{"compound": "Ni2P2Zr", "space_group": "I4/mmm, No. 139", "system": "+1% equibiaxial strain in (100), other strain components zero", "method": "PBEsol", "lowest optical phonon at the zone centre (negative if imaginary) [cm⁻¹]": 148.9}
{"compound": "bismuth oxytelluride (Bi2O2Te)", "space_group": "I4/mmm, No. 139", "system": "+3% strain applied along the [001] axis", "method": "PET-MAD-S 1.6 (machine-learned potential)", "lowest optical phonon at the zone centre (negative if imaginary) [cm⁻¹]": 18.95}
{"compound": "Cu4Hg", "space_group": "I4/m, No. 87", "system": "+1% strain applied along the [110] axis", "method": "r2SCAN", "lowest optical phonon at the zone centre (negative if imaginary) [cm⁻¹]": 102.2}
{"compound": "calcium stannate (CaSnO3)", "space_group": "Imma, No. 74", "method": "PBEsol", "lowest optical phonon at the zone centre (negative if imaginary) [cm⁻¹]": -38.11}
{"compound": "W2Ni", "space_group": "Cmmm", "method": "MACE-MPA-0 (machine-learned potential)", "lowest optical phonon at the zone centre (negative if imaginary) [cm⁻¹]": 86.70}
{"compound": "Pd5Ti3", "space_group": "P4/mmm, No. 123", "system": "biaxially strained by +0.8% in the (110) plane", "method": "MEAM (force field)", "lowest optical phonon at the zone centre (negative if imaginary) [cm⁻¹]": 76.91}
{"compound": "AlBrS", "space_group": "C2/m, No. 12", "method": "rVV10", "lowest optical phonon at the zone centre (negative if imaginary) [cm⁻¹]": 43.56}
{"compound": "Pb4SSe2Te", "space_group": "R3m, No. 160", "method": "PET-OMat-S (machine-learned potential)", "lowest optical phonon at the zone centre (negative if imaginary) [cm⁻¹]": 17.39}
{"compound": "K2NiF4-type CrO4Sr2", "method": "r2SCAN", "lowest optical phonon at the zone centre (negative if imaginary) [cm⁻¹]": 129.7}
{"compound": "AgIn5La", "space_group": "P4/mmm, No. 123", "method": "PBEsol", "lowest optical phonon at the zone centre (negative if imaginary) [cm⁻¹]": 56.66, "resistivity from phonons at 300 K (in the basal plane) [μΩ cm]": 18.11, "resistivity from phonons at 300 K (along c) [μΩ cm]": 26.73, "electron-phonon coupling constant λ": 0.505, "electrons' mean free path at 300 K [nm]": 7.344}
{"compound": "NaLiTiF6", "space_group": "P312", "method": "PBEsol", "lowest optical phonon at the zone centre (negative if imaginary) [cm⁻¹]": 87.58, "mean electronic relative permittivity": 2.395, "long-wavelength refractive index (mean over directions)": 1.548, "birefringence (extraordinary less ordinary index)": 0.020}
{"compound": "MgZnO2", "space_group": "P-4m2", "method": "PBEsol", "lowest optical phonon at the zone centre (negative if imaginary) [cm⁻¹]": 180.5, "mean lattice thermal conductivity at 300 K [W/(m K)]": 39.67, "lattice thermal conductivity across the c axis at 300 K [W/(m K)]": 43.66, "lattice thermal conductivity along the c axis at 300 K [W/(m K)]": 31.69, "mean lattice thermal conductivity at 300 K with a single isotope of each element [W/(m K)]": 43.04}
{"compound": "scandium nitride (ScN)", "space_group": "P-6m2, No. 187", "method": "HSE06", "lowest optical phonon at the zone centre (negative if imaginary) [cm⁻¹]": 82.49}
{"compound": "MgYScPt2", "space_group": "I-4m2", "system": "+0.5% biaxial strain in the (001) plane", "method": "r2SCAN", "lowest optical phonon at the zone centre (negative if imaginary) [cm⁻¹]": 61.47}
{"compound": "MgSe6Zn5", "space_group": "P3m1, No. 156", "method": "PBEsol", "lowest optical phonon at the zone centre (negative if imaginary) [cm⁻¹]": 28.30, "mean electronic relative permittivity": 6.895, "long-wavelength refractive index (mean over directions)": 2.626}
{"compound": "Li2Cu", "space_group": "I4/mmm", "method": "SevenNet-l3i5 (machine-learned potential)", "lowest optical phonon at the zone centre (negative if imaginary) [cm⁻¹]": 226.5}
{"compound": "Cu2GeHgSe2Te2", "space_group": "Fmm2, No. 42", "system": "biaxially strained by -1.6% in the (010) plane", "method": "PBEsol", "lowest optical phonon at the zone centre (negative if imaginary) [cm⁻¹]": 29.93}
{"compound": "orthorhombic calcium metagermanate perovskite", "system": "-2.25% equibiaxial strain in (100), other strain components zero", "method": "r2SCAN", "lowest optical phonon at the zone centre (negative if imaginary) [cm⁻¹]": 158.8, "mean electronic relative permittivity": 3.951, "long-wavelength refractive index (mean over directions)": 1.988}
{"compound": "Al2As2GaInSb2", "space_group": "Cm, No. 8", "system": "+3.6% strain applied along the [010] axis", "method": "PET-MAD-S 1.6 (machine-learned potential)", "lowest optical phonon at the zone centre (negative if imaginary) [cm⁻¹]": 44.45}
{"compound": "magnesium aluminate spinel", "system": "biaxially strained by -2% in the (110) plane", "method": "r2SCAN", "lowest optical phonon at the zone centre (negative if imaginary) [cm⁻¹]": 265.3, "mean lattice thermal conductivity at 300 K [W/(m K)]": 43.59, "mean lattice thermal conductivity at 300 K with a single isotope of each element [W/(m K)]": 44.19, "experiment": "unstrained MgAl2O4 (spinel, Fd-3m): thermal conductivity = 15.1 W/(m K) (ceramic)"}
{"compound": "As3In5NSb", "space_group": "R3m, No. 160", "system": "at 1 GPa", "method": "r2SCAN", "lowest optical phonon at the zone centre (negative if imaginary) [cm⁻¹]": 27.25}
{"compound": "LaSiZr", "space_group": "P4/nmm, No. 129", "method": "PBEsol", "lowest optical phonon at the zone centre (negative if imaginary) [cm⁻¹]": 71.85}
{"compound": "AgRuVZn", "space_group": "F-43m, No. 216", "method": "MACE-MPA-0 (machine-learned potential)", "lowest optical phonon at the zone centre (negative if imaginary) [cm⁻¹]": 129.6}
{"compound": "Co4HfNbSi4", "space_group": "Cmmm, No. 65", "system": "+1.6% strain applied along the [100] axis", "method": "HSE06", "lowest optical phonon at the zone centre (negative if imaginary) [cm⁻¹]": 119.7}
{"compound": "Na2InRhCl6", "space_group": "R3", "method": "PBEsol", "lowest optical phonon at the zone centre (negative if imaginary) [cm⁻¹]": 70.24}
{"compound": "AgAsO3", "space_group": "C2/m, No. 12", "method": "PBEsol", "lowest optical phonon at the zone centre (negative if imaginary) [cm⁻¹]": 56.87}
{"compound": "Na2PbGeSe4", "space_group": "Cm", "system": "+0.75% biaxial strain in the (010) plane", "method": "r2SCAN", "lowest optical phonon at the zone centre (negative if imaginary) [cm⁻¹]": 39.36}
{"compound": "tetragonal silver gallium sulfide", "system": "biaxially strained by -1.5% in the (001) plane", "method": "r2SCAN", "lowest optical phonon at the zone centre (negative if imaginary) [cm⁻¹]": 33.98, "mean electronic relative permittivity": 6.288, "long-wavelength refractive index (mean over directions)": 2.508, "experiment": "unstrained AgGaS2 (chalcopyrite, I-42d): electronic permittivity = 5.7, refractive index = 2.4"}
{"compound": "Au2BaSn", "space_group": "R-3m, No. 166", "method": "HSE06", "lowest optical phonon at the zone centre (negative if imaginary) [cm⁻¹]": 51.55}
{"compound": "YInS2", "space_group": "R-3m", "method": "MACE-MPA-0 (machine-learned potential)", "lowest optical phonon at the zone centre (negative if imaginary) [cm⁻¹]": 36.30}
{"compound": "AsLiOSr2", "space_group": "P4/mmm, No. 123", "method": "PBEsol", "lowest optical phonon at the zone centre (negative if imaginary) [cm⁻¹]": 74.31}
{"compound": "omega-iron", "space_group": "P6/mmm, No. 191", "method": "PET-OMat-S (machine-learned potential)", "lowest optical phonon at the zone centre (negative if imaginary) [cm⁻¹]": 37.70}